Calculations on hydrogen interstitial close to the amorphous HfO2/amorphous Al2O3 interface (site in a-HfO2 at 2.3 Å from interface no. 2, bound to 1 O in the +1 state and to 2 Hf in the -1 state) with HSE06 hybrid DFT (remark: one site in one model; a metastable level; the H stays a proton, with its electrons on the stack's own atoms; this method missed its lab check) yield a (+1/0) charge transition level above the a-HfO2 VBM of 5.07 eV, a CTL (+1/0) depth below the a-HfO2 CBM of 0.49 eV, a (+1/0) charge transition level above the a-Al2O3 VBM of 4.81 eV and a CTL (+1/0) depth below the a-Al2O3 CBM of 0.62 eV.

With HISS, we obtain for substitutional titanium (Ti_Hf) near the interface in an amorphous HfO2-on-SiO2 stack, both layers amorphous (within a-HfO2, 0.4 Å beyond interface 2, first shell of 7 O) (remark: one site in one model; not converged with the cell's size; the same calculation in HSE06 missed its lab check) a (0/-1) charge transition level above the a-HfO2 VBM of 3.38 eV.